r²SCAN gives CGd3Sn(100) (Pm-3m, #221) a barrier to splitting adsorbed H2 in r2SCAN of 0.05 eV, a barrier to splitting gaseous H2 in r2SCAN of 0.00 eV, an energy of H2's fragments side by side in r2SCAN of -2.69 eV, a transition-state energy for splitting H2 in r2SCAN of -0.13 eV and an adsorption energy of whole H2 in r2SCAN of -0.18 eV.
r2SCAN+D4 gives Cd3(OH)6·2H2O (C2/m, #12) a density of 4.17 g/cm³.